First-principles data

## Mn3Sn (I4/mmm)
GGA-PBE results
net magnetic moment μ: 0.2 Bohr magnetons per atom

## NaLaRu2O6 (I-42m)
RPBE results
net magnetic moment μ: 0.4 Bohr magnetons per atom